Calculated properties

When an In atom (bonded to 5 O; 3.97 Å from the defect) at an O vacancy holding one H (charge -1; as H on metal; the missing O was bonded to 2 In and 2 Zn; nearest metals Zn at 2.1 Å, In at 2.2 Å, In at 2.3 Å, Zn at 2.3 Å and Ga at 3.4 Å) in amorphous InGaZnO4 of low density (5.24 g/cm³) is calculated with LAK on r2SCAN geometries (remark: such values missed their lab check, which had only other elements; a learned potential made the glass; it may ionize in a larger cell; metals trap two of the electrons, and in HSE06 such forms are almost never as stable as charge +1), the quadrupole coupling constant C_Q of ¹¹⁵In is -260 MHz.